Calculated properties

InGaZnO4 (amorphous, quench rate = 270 K/ps), O atom (bonded to 2 In and 2 Zn; 3.03 Å from the defect) at interstitial H (charge -1; as a hydroxyl; nearest metals Ga at 2.5 Å, Ga at 2.6 Å, Zn at 2.6 Å, In at 2.7 Å and Ga at 2.8 Å) / HSE06 on r2SCAN geometries (remark: such values missed their lab check; a learned potential made the glass; it may ionize in a larger cell; metals trap two of the electrons, and in HSE06 such forms are almost never as stable as charge +1; includes a lasting rearrangement of the glass) / ¹⁷O NMR quadrupolar coupling parameter C_Q -2.51 MHz